Simulation summary

Au1 Ga3 Ge2 Mg3 (#189) by MACE-MPA-0 (machine-learned potential) (remark: without LO-TO splitting) -> ω_max(Γ) 186 cm⁻¹
Al2 In1 N3 (#164), at p = 9 GPa by PET-MAD-S 1.6 (machine-learned potential) -> volume 9.3 Å^3/atom
MnRu2Sn (P4/mmm) by r2SCAN meta-GGA -> calculated energy band gap 0.00 eV
ordered In0.25Al0.75As (#156) by PET-OMAD-S (machine-learned potential) -> volume 24.2 Å^3/atom
Mg2 S4 Se1 Zn3 (#119) by r2SCAN meta-GGA -> average electron effective mass 0.22 m0
La1 Lu1 O6 Y2 (#156) by DFT-LDA -> E_f -3.82 eV/atom
F6 Mo1 Sr1 (#87) by r2SCAN meta-GGA (remark: doubtful: the run may have ended in a false, metastable or unconverged electronic or spin state; without LO-TO splitting) -> ω_max(Γ) 641 cm⁻¹
Co1 In1 Ir1 Lu1 (#216) by OFR2 -> density of states within about 0.2 eV of the Fermi energy 0.429 states/eV per atom, Fermi velocity averaged over the Fermi surface 2.919 10⁵ m/s
Co2 Rh1 Sn1 Y2 (#12), at the lattice parameters of Y2Co2RhGe by GGA-PBEsol -> mean nearest-neighbour distance 2.599 Å, mean distance between the tin site and the 6 closest atoms 2.482 Å
Au4 Cr1 (#12), ε_biax = +4.5% in the (001) plane, all other strains zero by DFT-LDA -> net magnetic moment μ 0.00 μB per atom
RbInS2 (I-4m2) by GGA-PBEsol -> bulk modulus K 34 GPa
Ir1 Ti1 (#62) by GGA-PBEsol -> room-temperature resistivity 44.7 micro-ohm cm
Mg2 Nb1 O6 Sc1 (#146) by r2SCAN+D3(BJ) (remark: doubtful: it includes the strain energy of another functional's geometry) -> E_f -3.23 eV/atom
YCoAl5 (P4/mmm) by AM05 -> E_f -0.46 eV/atom
RbZnAuS2 (Cmme) by GGA-PBEsol -> lowest zone-centre optic mode frequency (negative when imaginary) 39.35 cm⁻¹, relative permittivity εr (electronic contribution, averaged over directions) 5.677, zero-frequency electronic refractive index (directional average) 2.383
ZrRhNiCu (Pmmm), +3% uniaxial strain along [001] by SG4 -> volume 14.0 Å^3/atom